Computed values

Within r2SCAN+rVV10, a B atom (in BClH2N; bonded to N and Cl, and to N of the surface) of the adsorbed product of the step N-BCl2* + NH3 → N-BCl(NH2)* + HCl (earlier: BCl3 binds at N-H and loses Cl as HCl) on β-Si3N4(0001) surface with 6.0 NH2 and 6.0 NH groups per nm² (surface concentration Γ = 0.67 nm⁻²) (remark: the product may have lower forms) is found to have a bond length B-N of 1.40 Å, a bond length B-Cl of 1.82 Å, a bond length B-N (to the surface) of 1.41 Å and a height above the adsorbate-free surface's top heavy atom of 1.3 Å.